{"compound": "C vacancy near the SiO2/4H-SiC interface on the polar faces (model 3)", "system": "3.8 Å into the 4H-SiC from interface 1, the Si face, (0001), of 4H-SiC against SiO2, at a site bonded to 4 Si", "method": "HSE06", "remark": "one site in one model; this method missed its lab check; includes rebonding", "vertical level above valence band of 4H-SiC (charge 0 to -1) [eV]": 3.27, "relaxation energy after the vertical transition (charge 0 to -1) [eV]": 0.59, "vertical level above valence band of 4H-SiC (charge -1 to 0) [eV]": 1.94, "relaxation energy after the vertical transition (charge -1 to 0) [eV]": 0.75, "mass-weighted displacement ΔQ between the charge states (0/-1) [amu^½ Å]": 2.3}